Computed values

According to r2SCAN ΔSCF, an O atom (neighbours Zn at 1.94 Å (which has 4 O), In at 2.15 Å (4 O), In at 2.21 Å (5 O), In at 2.30 Å (5 O); 2.46 Å from the defect) at an O vacancy holding two H (charge 0; as two H on metals; the missing O was bonded to 3 In; nearest metals In at 1.7 Å, In at 2.3 Å, In at 2.3 Å, In at 3.1 Å and In at 3.6 Å) in amorphous In-Ga-Zn-O (In:Ga:Zn = 10:1:1) (remark: not checked against measurements; a learned potential made the glass) has an EB(O 1s) − ⟨EB(O 1s, defect-free film)⟩ of 0.37 eV.

According to HSE06 on r2SCAN geometries, a Ga atom (bonded to 4 O; 3.63 Å from the defect) at an O vacancy (charge +2; the missing O was bonded to 2 In and 1 Ga; nearest metals Ga at 2.0 Å, In at 2.0 Å, In at 2.9 Å, In at 3.4 Å and Ga at 3.5 Å) in amorphous In-Ga-Zn-O (In:Ga:Zn = 1:2:1) (remark: such values missed their lab check; a learned potential made the glass; includes a lasting rearrangement of the glass) has a ⁷¹Ga NMR quadrupolar coupling parameter C_Q of 14.3 MHz.

At the ωB97M-V without VV10//ωB97X-D3(BJ) level, gaseous GeCl3(NiPr2) (name: trichloro(diisopropylamino)germane) shows an electric dipole moment of 3.19 D.

According to transition-state theory on RPBE with PBEsol's prefactor, a single Ru adatom at a B step (with a triangular microfacet) of Pt(111) (remark: the same calculation in r2SCAN+rVV10 missed its lab check on barriers) has an on-terrace surface-diffusion hopping rate per path at 25 °C of 1e+09 s⁻¹, an on-terrace surface-diffusion hopping rate per path at 100 °C of 5.1e+09 s⁻¹, an on-terrace surface-diffusion hopping rate per path at 250 °C of 3.2e+10 s⁻¹ and an on-terrace surface-diffusion hopping rate per path at 400 °C of 8.6e+10 s⁻¹.

At the r2SCAN level, defect complex of Ge_Zn and H near the interface of amorphous HfO₂ on amorphous InGaZn₄O₇ (depth in a-InGaZn₄O₇ = 2.3 Å, relative to interface 1) (remark: one site in one model; shallow levels aren't counted) shows a charge state stable throughout the band gap of amorphous InGaZn₄O₇ of 3 e.

At the LDA level, AlN in the layered hexagonal phase, with the layers constrained to be flat (lattice-matched in plane to wurtzite (0001), biaxially strained by 0%) (remark: not checked against measurements) shows a lattice constant a of 3.088 angstrom and a c-axis lattice constant of 4.344 angstrom.

According to rev-vdW-DF2 on r2SCAN+rVV10 geometries, one Hf atom on free-standing monolayer 1T-ZrS2 with one S vacancy in the upper face (remark: the same calculation in r2SCAN+rVV10 missed its lab check; a lower state that displaces an atom of the sheet isn't counted; a site away from the opening is lower) has a binding energy at the most stable site, relative to the free atom (positive = bound) of 5.71 eV and a ΔE_min (ref. adatom on pristine sheet) of -0.10 eV.

At the ωB97M-V//ωB97X-D3(BJ) level, the reaction NbO(OH)₃(g) + e⁻ → Nb(OH)₃⁺(g) + O(g) + 2e⁻ (remark: not checked against measurements) shows a minimum energy thermochemically required for the reaction at 0 K of 14.02 eV.

According to r2SCAN+rVV10, one Ga atom on a free-standing pristine SnS₂ monolayer with the octahedral 1T structure (remark: not checked against measurements) has a penetration barrier through the sheet from the most stable site of 3.64 eV.

At the PBEsol level, wurtzite Zn0.67Mg0.33O with Be on 8.33% of the cation sites (stress-free, one quasi-random Zn28Mg16Be4O48 cell) (remark: not checked against measurements) shows a piezoelectrically stiffened longitudinal sound velocity along the c axis of 6.90 km/s.

According to HSE06, Br substitutional at the S site of freestanding single-layer 1T-HfS₂ (remark: a carrier spreads over the cell; such sites, shapes and spins missed their lab check) has a total magnetic moment (spin only) in charge state 0 of 1 μ_B, a dNN(Br–Hf), q = 0 of 2.85 angstrom and a net atomic charge of Br from Bader analysis, charge state 0 of -0.66 e.

According to ωB97M-V/C-PCM//B3LYP-D4 with no outer waters and a literature proton hydration energy, the aqueous equilibrium HP2O7³⁻ ⇌ P2O7⁴⁻ + H⁺ (ligand, in any protonation state: pyrophosphate) (remark: the same calculation in ωB97M-V/SMD missed its lab check) has an ionisation constant pKa at 25 °C of 20.9.

According to a mean-field microkinetic model on r2SCAN+rVV10//rev-vdW-DF2 (worse than guessing on published processes), molybdenum thermal ALD on the Mo(110) surface by alternating MoF₆ and Si₂H₆ pulses (doses: 10 Pa for 2 s then 100 Pa for 10 s, with 5 s purges) (remark: this model missed its lab check; some by-products' volatility is assumed; no growth of Mo; that may be false, as this functional puts deposition too far uphill; a gap in growth may be false, as a full layer can jam in the model) has a net growth per cycle (GPC) of Mo at 100 °C of 0.00 atoms/nm².

At the HSE06-D3(BJ)//r2SCAN+rVV10 level, the reaction O-H* + HfCp(OMe)3 → O-Hf(C5H5)(OMe)2* + MeOH (HfCp(OMe)3 = (cyclopentadienyl)trimethoxohafnium) on hydroxylated (-111) surface of monoclinic ZrO₂, with 4.5 bridging OH groups per nm² (lateral cell area: 1.33 nm²) (remark: not checked against measurements) shows an energy of the adsorbed products relative to the separated reactants of -3.38 eV, a reaction energy from the separated reactants to the separated products of -2.84 eV and a ΔE_des (gaseous product) of 0.53 eV.

According to RPBE at r2SCAN's lattice, Si on In's site in bixbyite In2O3 (Ia-3) (charge +1, S6 symmetry, local vibrational mode: the 3rd highest of 3 found about its light atoms, mostly of atoms other than the defect's Si, 2-fold degenerate, in a phonon gap) (remark: its lab check passed, but had no case like this; further local modes may be missing; may lie within the host's longitudinal optical band) has a harm. freq. of 270 cm^-1.

At the DLPNO-CCSD(T)/CBS//B3LYP-D4 plus ωB97M-V/SMD solvation level, oxidative attack by peroxyacetic acid on the Si–H bond of SiH₂F-H in aqueous medium (stepwise oxidative pathway, 1 M etchant, 3 added explicit waters) (remark: this method missed its lab check; the change with temperature is unreliable) shows a log10 k (Eyring, per bond, k in s⁻¹, 80 °C, 1 M etchant) of -1.8.

At the transition-state theory on rev-vdW-DF2//r2SCAN+rVV10 level, the reaction O-H* + HfCp2Me2 → O-Hf(C5H5)2Me* + CH4 (HfCp2Me2 = bis(cyclopentadienyl)dimethylhafnium) at a full inhibitor layer of acetic acid (bound by AcOH + OH* → C2H3O2* + H2O; 3.4 per nm²), less one molecule per cell, on non-crystalline SiO₂ with 4.1 surface OH groups per square nanometer (1.45 nm² supercell, gas pressure 10 Pa) (remark: not checked against measurements; one patch of a glass that a learned potential made; the slab has a lower form; with estimated vibrations) shows an Arrhenius activation energy referenced to the adsorbed state at 250 °C of 0.60 eV, a lg(k/s⁻¹) for the reaction starting from the adsorbed state, 250 °C of 6.4, a log10(k_rev/s⁻¹) at 250 °C of -6.8 and a log10 of the reaction probability at 250 °C of -5.8.

According to r2SCAN+rVV10, the reaction Hf* + 4 F* + Hacnac(g) → Hf vacancy + HfF3(acnac)(g) + HF(g) (acnac = 4-iminopent-2-en-2-olate) at a top Hf atom (originally bonded to already come out onto the surface, 6.3 Å from its site, and has 6 F) on fluorinated monoclinic HfO2(-111), with 18.3 F per nm² (in a rebuilt form of the surface, 1.31 nm² cell) (remark: this method missed its lab check on which materials etch; the surface has many rebuilt forms, and lower ones may exist; the surface is metastable, as it has a lower form) has an overall reaction energy per removed atom of 2.59 eV.

According to CCSD(T)//ωB97X-D3(BJ), the gas-phase dissociative electron attachment e⁻ + SnH3(SMe) → SnH3⁻ + SMe (remark: not checked against measurements) has a minimum energy thermochemically required for the reaction at 0 K of 1.03 eV.

According to r2SCAN, Cl on O's site next to Li on Ga's site in β-Ga2O3 (C2/m) (in its lowest form at each charge) (remark: not checked against measurements) has a transition level ε(0/-1) measured from the VBM of 0.58 eV, a pressure dependence of the (0/-1) level above EV, d(ET − EV)/dP of -6 meV/GPa and a d(EC − ET)/dp, 0/-1 level of 51 meV/GPa.

At the PBEsol on HSE06 geometries level, Au_{Si} in β-trisilicon tetranitride (P6₃/m) (charge 0, spin 1/2, about C1 symmetry, nucleus: N with 3 Si at 1.73 to 1.74 Å, 2.67 Å from the atom with the most spin) (remark: the ground state is unsure) shows a ¹⁴N isotropic hyperfine coupling constant of 2.38 MHz, a ¹⁴N anisotropic hyperfine constant b (A∥ = a + 2b) of 1.55 MHz, a quadrupolar coupling constant CQ for nitrogen-14 of -2.00 MHz and a N↑ − N↓ in the atom's Voronoi cell of 0.029 electrons.

At the HSE06 on r2SCAN geometries level, a Ga atom (bonded to 5 O; 3.11 Å from the defect) at an O vacancy (charge +2; the missing O was bonded to 1 Ga and 2 Zn; nearest metals Ga at 2.0 Å, Zn at 2.1 Å, Zn at 2.7 Å, Ga at 3.1 Å and Ga at 3.1 Å) in amorphous phase of InGaZnO₄ (3 K/ps quench) (remark: such values missed their lab check; a learned potential made the glass; the structure isn't a minimum in HSE06; includes a lasting rearrangement of the glass) shows a ⁷¹Ga NMR quadrupolar coupling parameter C_Q of -20.6 MHz.

According to r2SCAN+rVV10, the removal of one surface atom as AlO(g) on initially clean Al(100) after adsorption of 18.9 O atoms per nm² (lateral cell area of 1.27 nm²) (remark: not checked against measurements; a rebuilt layer, which a real surface needn't reach; an upper bound) has an E_rem, lowest value among the sites found, any ligands sourced from the surface of 6.81 eV.

According to r2SCAN+rVV10, a freestanding anatase-phase (I41/amd) TiO₂ nanosheet with (112) faces and 8 cation layers (no adsorbates) (remark: not checked against measurements; the k-mesh can miss a band edge) has a mean IE of the two faces of 8.16 eV, an electron affinity χ (two-surface average) of 5.53 eV and a calculated band gap Eg (counting any surface states) of 2.6 eV.

At the r2SCAN level, wurtzite GaN with Li on 4.17% of the cation sites and Ti on 8.33% of the cation sites (stress-free, one quasi-random Ga42Ti4Li2N48 cell, single domain) (remark: the same calculation in r2SCAN+rVV10 missed its lab check) shows a 33 component of the piezoelectric strain tensor d of 3.0 pm/V, a 31 component of the piezoelectric strain tensor d of -1.4 pm/V, a 15 component of the piezoelectric strain tensor d of -2.7 pm/V and a piezoelectric strain coefficient d33,f of a laterally clamped film, along c of 2.17 pm/V.

According to r2SCAN + a Boltzmann size-effect model, YNi4Si (Cmmm) ((100) top surface, current along [001], single crystal with fully diffuse surfaces, with the a axis shorter than b) (remark: not checked against measurements; its bulk resistivity comes from a calculation that missed its lab check) has a 295 K resistivity of a square nanowire, 5 nm × 5 nm cross-section of 34.5 uOhm cm, a 295 K resistivity of a square nanowire, 10 nm × 10 nm cross-section of 24.6 uOhm cm and a 295 K resistivity of a square nanowire, 20 nm × 20 nm cross-section of 19.6 uOhm cm.

At the ωB97M-V/SMD//B3LYP-D4 with no outer waters level, C₁₀H₁₇N₂O₈⁺(aq) (singlet, protonated at amine N ×2 and carboxyl O ×3; ligand, in any protonation state: ethylenediaminetetraacetate) shows an intrinsic atomic orbital (IAO) charge of the most negative donor atom of -0.72 e and a max q_IAO(H) of 0.442 e.

At the harmonic transition-state theory on rev-vdW-DF2 level, *Co(CO)₃(NO) decomposition to *Co(CO)₃ + *NO over the Si-terminated (111) facet of CoSi₂ already covered by 2.7 O adatoms per nm² (simulation cell of 1.12 nm² in the surface plane) (remark: this method missed its lab check on clean surfaces' barriers; the surface itself rearranges; DFT didn't follow the whole path) shows a log10 of the rate constant of the forward reaction in s⁻¹ at 200 °C of 5.1, a log10 of the rate constant of the forward reaction in s⁻¹ at 300 °C of 6.4, a log10 of the rate constant of the forward reaction in s⁻¹ at 400 °C of 7.2, a log10 of the site-normalized backward rate constant in s⁻¹ at unit coverages, 300 °C of -9.0 and a log10 γ (reaction probability per gas-phase collision with the surface, no blocking by the layer, 300 °C) of -6.5.

At the ωB97X-D3(BJ) level, the transition state of the gas-phase abstraction Zn(C2H5)2 + H → Zn(CH3CH)(C2H5) + H2 (doublet path) shows an imaginary frequency ν‡ (absolute value) of 1379 cm^-1, a q_Hirshfeld (first reactant fragment) of 0.05 e and a net spin population (α − β) on the first reactant moiety of 0.56.

At the rev-vdW-DF2 level, B6C (Cmcm) shows an ω_max (no LO–TO splitting) of 1195 cm^-1, a zero-point energy of 0.131 eV atom⁻¹ and a vibrational contribution to the molar entropy at 298 K, per mole of formula units of 40.7 J/(mol K).

At the r2SCAN level, H at a vacancy trap on the Cu sublattice of copper dialuminide (I4/mcm) (H coordinated by 2 Al) shows a shortest hydrogen-aluminum distance of 1.66 angstrom, a H distance to the closest unrelaxed Al site (occupied sites only) of 1.41 angstrom and a H displacement from the center of the nearest Cu vacancy of 3.5 angstrom.

According to scalar-relativistic MP2, a pair of neutral Pd and W atoms in vacuum (CM-frame energies, classical scattering off the repulsive wall of the lowest electronic state found) (remark: not checked against measurements) has a diffusion cross-section Q⁽¹⁾ at E = 100 eV of 4.86 Å², a diffusion cross-section Q⁽¹⁾ at E = 300 eV of 3.29 Å², a diffusion cross-section Q⁽¹⁾ at E = 1000 eV of 1.97 Å² and a diffusion cross-section Q⁽¹⁾ at E = 3000 eV of 1.12 Å².